Computed values

crystal; space group; system; experimental value; theory; remark; result
HfZr2MoN4; P3m1, no. 156; carbon atom occupying a nitrogen lattice site (CN) (next to 3 Hf and 3 Mo), 1 in 16; -; r²SCAN+SOC; -; substitution energy 0.61 eV
inverse trirutile Cr2WO6; P42/mnm; -; ordered moment = 2.1 μB (tetragonal, for Cr, neutron diffraction); r²SCAN-L; not the ground state; largest spin moment on one atom 2.755 μB
Ni2In2Bi; P3m1, no. 156; silicon atom occupying a bismuth lattice site (SiBi), 1 in 6; -; PET-OMat-S (machine-learned potential); -; substitution energy -0.59 eV
VRhSb; F-43m; (110) surface, 6.4 Å film; -; DFT-LDA; -; "density of states within about 0.2 eV of the Fermi level 0.845 states/eV per atom; spin polarisation near the Fermi level 60.03 %; largest spin moment on one atom 1.544 μB"
TiMo2SiC4; P3m1, no. 156; -; -; r2SCAN meta-GGA; -; "lattice constant a 3.310 Å; lattice constant c 10.36 Å"
PtNb2S4Se2; C2/m, no. 12; isolated sheet, 1 layer; -; HSE06+D3(BJ); -; calculated band gap 0.00 eV
KCoCl3; P6_3/mmc, no. 194; (10-10) surface, 17.7 Å film; -; vdW-DF2; doubtful; work function 5.11 eV
SnGe3; Pmm2, no. 25; (110) surface, 10.6 Å film, hydrogen-capped; -; HSE12s; doubtful: this k-mesh is coarse for a metal; electron affinity 3.46 eV